formula  case  theory  remark  energy difference from the wurtzite film, E − E_film(wurtzite) [meV per formula unit]
vacancy-compensated Hf-doped Al0.75Sc0.25N in the layered hexagonal phase, kept flat, with 6.25% Hf and 2.08% vacancies per cation site  wz (0001) in-plane lattice, ε_∥ = -2%, 1 SQS, Al32Sc12Hf3N48  DFT (LDA)  not checked against measurements  273.1